DFT results

Q: What does DFT-PBEsol give for GeSi3 in Pmmn (+3% biaxial strain in the (001) plane, other dimensions held)?
A: The calculated band gap is 0.3 eV.